## titanium pyroarsenate (space group C2/c)
r2SCAN results
Ti-projected ⟨ω$_{ph}$⟩: 311 1/cm
As-projected ⟨ω$_{ph}$⟩: 327 1/cm
O-projected ⟨ω$_{ph}$⟩: 469 1/cm

## manganese(II) metasilicate clinopyroxene
r²SCAN+U results
vibrational free energy at 50 K: 84 meV/atom
vibrational free energy at 100 K: 83 meV/atom
vibrational free energy at 200 K: 75 meV/atom
vibrational free energy at 298 K: 61 meV/atom
vibrational free energy at 600 K: -15 meV/atom
vibrational free energy at 1000 K: -169 meV/atom

## potassium tetrafluoroargentate (space group I4/mcm)
r2SCAN results
maximum polar LO phonon wavenumber: 630 1/cm

## antifluorite Mg2Ge (space group Fm-3m), electrons
HSE06+SOC results
peak relaxation-time-normalized power factor at 300 K with S at least 100 μV K⁻¹ in absolute value: 6.8 ×10¹⁰ W/(m K² s)
peak relaxation-time-normalized power factor at 600 K with S at least 100 μV K⁻¹ in absolute value: 24 ×10¹⁰ W/(m K² s)
peak relaxation-time-normalized power factor at 900 K with S at least 100 μV K⁻¹ in absolute value: 65 ×10¹⁰ W/(m K² s)

## Y2SeS2 (space group Immm), holes
HSE06+SOC results
S at carrier concentration 1e+18 cm⁻³ and T = 300 K: 553 uV/K
S at carrier concentration 1e+19 cm⁻³ and T = 300 K: 356 uV/K
S at carrier concentration 1e+20 cm⁻³ and T = 300 K: 173 uV/K
S at carrier concentration 1e+21 cm⁻³ and T = 300 K: 59 uV/K

## LiUNbO6 (space group P21/c)
r2SCAN results
Li-projected ⟨ω$_{ph}$⟩: 316 1/cm
U-projected ⟨ω$_{ph}$⟩: 153 1/cm
Nb-projected ⟨ω$_{ph}$⟩: 254 1/cm
O-projected ⟨ω$_{ph}$⟩: 412 1/cm

## Ir$_{2}$SrP$_{2}$ (space group P3$_{2}$21)
r2SCAN results
highest phonon frequency ω$_{max}$: 510 1/cm
phonon band center: 223 1/cm
Debye temperature θ$_{D}$ from the average phonon frequency: 427 K
widest gap in the phonon density of states: 103 1/cm
E$_{ZPE}$: 41.4 meV/atom
specific heat c$_{v}$ at 298 K: 0.207 J g⁻¹ K⁻¹

## Ag$_{6}$GeO$_{8}$Se (space group I4$_{1}$/amd), evaluated at temperature T = 300 K
r2SCAN results
phonon frequency at 50% of cumulative κ$_{lat}$ (grain size 100 nm): 40 1/cm
phonon frequency at 90% of cumulative κ$_{lat}$ (grain size 100 nm): 207 1/cm

## CoMg$_{6}$O$_{8}$ (space group Fm-3m)
r²SCAN+U and HSE06 results
low-frequency dielectric constant: 8.5

## ordered CuGaTe$_{0.5}$Se$_{1.5}$ (space group C2)
r²SCAN+SOC results
remark: The undoped crystal's own electrons and holes change the coefficient by 10 μV/K or more up to 10¹⁸ per cm³ at 600 K and up to 10¹⁹ at 900 K, and the second set's often at heavier doping and lower temperature too. Those values, of which some even have their sign reversed, hang on the gap, and on giving electrons and holes the same relaxation time. r2SCAN usually makes a gap too narrow. HSE06 gives these bands a gap of 1.22 eV
lowest principal conductivity over scattering time at 300 K without doping: 4.4e-05 ×10¹⁸ per Ω m s
lowest principal conductivity over scattering time at 600 K without doping: 0.021 ×10¹⁸ per Ω m s
lowest principal conductivity over scattering time at 900 K without doping: 0.21 ×10¹⁸ per Ω m s

## zinc telluride (space group P6$_{4}$22)
r²SCAN+rVV10 results
convex hull distance ΔE$_{hull}$: 141 meV/atom
cohesive energy (E$_{coh}$): 2.49 eV per atom
crystal density: 6.29 g/cm3
formation energy E$_{f}$ calculated with spin–orbit coupling (SOC): -0.385 eV per atom
experiment: ZnTe (F-43m): cohesive energy 2.25 eV per atom (298 K), formation enthalpy -30 kcal/mol (298 K); ZnTe (cubic, F-43m): density 5.67 g/cm³ (single crystal)

## SrBaSiO$_{4}$ (space group P2$_{1}$2$_{1}$2$_{1}$), evaluated at temperature T = 600 K
r2SCAN results
Λ$_{median}$ of heat-carrying phonons: 6.4 nm
median velocity of the phonons responsible for heat conduction: 2.6 km s⁻¹
median lifetime of heat-carrying phonons: 2.2 ps